Crystal	Method	Result
P-3m1 MgAl2C2(10-11) on Fd-3m Si(111), fit 2	r²SCAN+rVV10	d_min (film–substrate) 1.98 Å
Pm-3m RuAl(100) on R3m BaTiO3(11-20)	r²SCAN+rVV10	d_min (film–substrate) 2.00 Å; interface dipole 0.973 eV